DFT results

Task: estimate the r²SCAN result for Rh₄YSi₂(001) surface (Pnma) (outermost layer 2 Rh, subsurface Y).
Answer: workfunction 4.0 eV

Task: estimate the r²SCAN result for Cr₃Ba₂As₂O₂(001) surface (I4/mmm) (outermost layer a half-occupied layer of Ba, subsurface CrO₂).
Answer: workfunction 1.1 eV

Task: estimate the r²SCAN result for CsCl-type CuPd(100) surface (outermost layer Cu, subsurface Pd).
Answer: workfunction 4.6 eV

Task: estimate the r²SCAN result for CrB-type SrGe(001) surface (outermost layer SrGe, subsurface SrGe).
Answer: workfunction 2.8 eV

Q: What does r²SCAN give for AlPdTm(101) surface (Pnma) (outermost layer TmPd, subsurface Tm)?
A: The workfunction is 3.3 eV.

Task: estimate the r²SCAN result for the (100) surface of PrRhGe3 (I4mm) (ending in PrRhGe3 over PrRhGe3).
Answer: workfunction 4.1 eV

Task: estimate the r²SCAN result for the (101) surface of Ca2NiO4 (I4/mmm) (ending in half a plane of NiO over O).
Answer: workfunction 5.5 eV

Q: What does r2SCAN+rVV10 give for Hg₃Te₂Se(011) surface (Imm2) (outermost layer a half-occupied layer of Hg, subsurface Te)?
A: The workfunction is 5.5 eV.

Q: What does r²SCAN give for the (01-12) surface of Ba7Al10 (R-3m) (ending in Ba over Al)?
A: The workfunction is 2.4 eV.

Q: What does r²SCAN give for B2 CdSc(111) surface (Pm3̄m) (outermost layer Cd, subsurface Sc)?
A: The workfunction is 3.8 eV.

Q: What does r²SCAN give for the (100) surface of ScInGa2 (P4/mmm) (ending in ScGa over InGa)?
A: The workfunction is 3.5 eV.

Task: estimate the r²SCAN result for D022 Ga₃Hf(001) surface (outermost layer HfGa, subsurface 2 Ga).
Answer: workfunction 4.2 eV

Q: What does r²SCAN give for the (11-20) surface of Ti3Se4 (P63/m) (ending in half a plane of Se over Ti)?
A: The workfunction is 4.6 eV.

Task: estimate the r²SCAN result for Pt₅La(101̄1) surface (P6/mmm) (outermost layer Pt, subsurface Pt and LaPt₂).
Answer: workfunction 4.8 eV

Task: estimate the r²SCAN result for ZnIr₄Sc₃(100) surface (P4/mmm) (outermost layer a half-occupied layer of Ir, subsurface Sc₃Zn).
Answer: workfunction 4.0 eV

Task: estimate the r²SCAN result for Ta₆CN₂(101̄1) surface (P3̄1m) (outermost layer Ta, subsurface N, Ta and C).
Answer: workfunction 3.4 eV